Crystal, System, Functional, Remark, ¹⁷⁵Lu isotropic hyperfine coupling constant A_iso [MHz], Anisotropic ¹⁷⁵Lu hyperfine constant b (A∥ = a + 2b) [MHz]
m-HfO₂, "Lu_Hf–Sn_Hf pair, charge 0, spin 1/2, about C1 symmetry, nucleus: Lu with 7 O at 2.13 to 2.39 Å, part of the defect, 4.5 Å from the atom with the most spin", r2SCAN on HSE06 geometries, the isotropic part lacks core polarization, 53.9, 16.2